ordered Cs0.2Rb0.8I [Immm]; optB88-vdW (remark: doubtful: it includes the strain energy of another functional's geometry); enthalpy of formation -1.85 eV/atom
Zr3TaV4Ge4 [I4mm]; r2SCAN meta-GGA; enthalpy of formation -0.67 eV/atom
ScPdCuSn [F-43m]; HSE06 hybrid DFT; enthalpy of formation -0.77 eV/atom
Mg2Zn3S4Te [R3m]; optB88-vdW (remark: doubtful: it includes the strain energy of another functional's geometry); enthalpy of formation -1.02 eV/atom
TiZr2 [I4/mmm]; RPA@r2SCAN; enthalpy of formation 0.09 eV/atom
Ti2Co3Al [R-3m]; MS-B86bl; enthalpy of formation -0.39 eV/atom
SnGe2O6 [P-31m]; SevenNet-l3i5 (machine-learned potential); enthalpy of formation -1.60 eV/atom
CsTaTeO6 [P312]; MACE-MPA-0 (machine-learned potential); enthalpy of formation -2.10 eV/atom